Computed values

We ran r²SCAN on an O atom (bonded to 1 Ga and 2 Zn; 2.82 Å from the defect) at interstitial H (charge -1; as H on metal; nearest metals In at 1.8 Å, Zn at 2.0 Å, Ga at 2.9 Å, Ga at 3.0 Å and Ga at 3.2 Å) in amorphous InGaZnO4 (remark: such values missed their lab check; a learned potential made the glass; usually not the lowest form at this charge; includes a lasting rearrangement of the glass) and found that its oxygen-17 quadrupolar coupling C_Q is 3.66 MHz and its EFG asymmetry parameter η is 0.88.